Computed values

According to PET-OMAD-S (machine-learned potential), Hf5ZrN6 in C2/m (-1% biaxial strain in the (001) plane) has an energy difference ΔE with respect to the unstrained lattice of 3.129 meV/atom and a mean biaxial stress (tension positive) of -4.354 GPa.
At the DFT-PBE level, ordered AlAs0.75Sb0.25 in Pmm2, orthorhombic (-1.6% (100) biaxial strain) shows an energy difference ΔE with respect to the unstrained lattice of 5.436 meV/atom and a mean biaxial stress (tension positive) of -2.163 GPa.
At the PBEsol+D3(BJ) level, ordered Ga0.75Al0.25Sb in Cm, monoclinic (+1.2% (001) biaxial strain) shows an energy difference ΔE with respect to the unstrained lattice of 2.512 meV/atom and a mean biaxial stress (tension positive) of 1.161 GPa.
At the rigid-ion Morse (force field) level, strontium stannate in Imma, orthorhombic (+1.5% equibiaxial strain in (001), other strain components zero) shows an energy difference ΔE with respect to the unstrained lattice of 6.299 meV/atom and a mean biaxial stress (tension positive) of 4.868 GPa.
At the DFT-PBE level, Cd5HgSe8Zn2 in P3m1, trigonal (uniaxial strain ε = +1% along [0001]) shows an energy difference ΔE with respect to the unstrained lattice of 0.507 meV/atom and a longitudinal stress in uniaxial tension (+) or compression (−) of 0.651 GPa.
At the DFT (r2SCAN) level, hexagonal-diamond Ge in P63/mmc (+2.4% biaxial strain in the (0001) plane) shows an energy difference ΔE with respect to the unstrained lattice of 14.06 meV/atom and a mean biaxial stress (tension positive) of 3.869 GPa.
At the SevenNet-0 (machine-learned potential) level, AlGaP2Pt10 in Pmmm, orthorhombic (uniaxial strain ε = +1.5% along [100]) shows an energy difference ΔE with respect to the unstrained lattice of 0.826 meV/atom and a longitudinal stress in uniaxial tension (+) or compression (−) of 1.112 GPa.
At the DFT-PBEsol level, ordered Mg0.25Zn0.75O in P3m1, trigonal (-3.6% equibiaxial strain in (0001), other strain components zero) shows an energy difference ΔE with respect to the unstrained lattice of 33.92 meV/atom and a mean biaxial stress (tension positive) of -13.25 GPa.
At the DFT-PBEsol level, Al2GaO6Sc in R3, rhombohedral (uniaxial strain ε = +1.5% along [0001]) shows an energy difference ΔE with respect to the unstrained lattice of 1.703 meV/atom and a longitudinal stress in uniaxial tension (+) or compression (−) of 4.155 GPa.
According to DFT-PBE, La2O2Se in P-3m1 (-3% biaxial strain in the (0001) plane, other dimensions held) has an energy difference ΔE with respect to the unstrained lattice of 27.85 meV/atom and a mean biaxial stress (tension positive) of -7.537 GPa.
According to PET-OMat-S+D3(BJ) (machine-learned potential), GeO8SiZr2 in I-4, tetragonal (-1% (100) biaxial strain) has an energy difference ΔE with respect to the unstrained lattice of 2.261 meV/atom and a mean biaxial stress (tension positive) of -3.618 GPa.
According to DFT-PBEsol, AlAs3In2 in Cc, monoclinic (+2% (010) biaxial strain) has an energy difference ΔE with respect to the unstrained lattice of 7.658 meV/atom and a mean biaxial stress (tension positive) of 2.310 GPa.